DFT results

With PBEsol, we obtain for the (110) surface of CrMnAl2 [P4mm] (4.1 Å slab) (remark: doubtful) a surface energy of 1.98 J m-2.
Calculations on the (10-10) surface of MgZn2-type GdOs2 (9.1 Å slab) with MACE-MPA-0 (machine-learned potential) yield a surface energy of 1.83 J m-2.
Calculations on the (110) surface of Ta8Ni [I4/mmm] (6.7 Å slab) with PBEsol yield a surface energy of 2.84 J m-2.
Calculations on the (110) surface of Mg2Rh [I4/mmm] (4.5 Å slab) with r2SCAN yield a surface energy of 1.42 J m-2.